{"compound": "splitting of cyclo[CH(SiH2)CHCHCHCH]* into cyclopentadienyl* and SiH2* on C54-type TiSi2(111) with Si termination", "method": "RPBE//rev-vdW-DF2", "forward activation barrier from the adsorbed reactant [eV]": 0.56}
{"compound": "CH3CH(CH2)OH* → CH3C(CH2)OH* + H* on Ni(111)", "method": "RPBE//rev-vdW-DF2", "forward activation barrier from the adsorbed reactant [eV]": 0.64}